formula; case; method; remark; Ti 2p3/2 BE (vs. EF, one-point calibration to experiment) [eV]
bare C54-phase TiSi2(001); "surface Ti atom (bonded to H and 8 Si, and to Si of the adsorbate; 0.1 Å above the adsorbate-free surface's top heavy atom) beside intact adsorbed SiH3(NiPr2), adsorbed at a surface density of 0.64 × 10¹⁴ per cm²"; RPBE ΔSCF on r2SCAN+rVV10 geometries; "its lab check passed, but had no case like this; the thin slab distorts; the surface is metastable, as it has a lower form; its calibration, in a metal, may not carry over; a bond of the surface opens"; 453.85
TiN(100) (clean surface); "surface Ti atom (bonded to 5 N and H, and to B of the adsorbate; 0.1 Å below the adsorbate-free surface's top heavy atom) beside the adsorbed product of the step BH3 → BH2* + H*, adsorbed at a surface density of 0.86 × 10¹⁴ per cm²"; PBEsol ΔSCF on r2SCAN+rVV10 geometries; "its lab check passed, but had no case like this; its calibration, in a metal, may not carry over; the product may have lower forms"; 454.86